DFT results

Task: estimate the r2SCAN result for interstitial O near the interface of orthorhombic HfO2(100) on amorphous SiO2 (0.1 Å into the orthorhombic HfO2 from interface 1, bonded to 4 Hf at charge +1, bonded to 3 Hf at charge -2) (remark: one site in one model; a metastable level in HSE06; its depth differs with its charge; the same calculation in HSE06 missed its lab check).
Answer: E(-1/-2) − E_v, orthorhombic HfO2 1.21 eV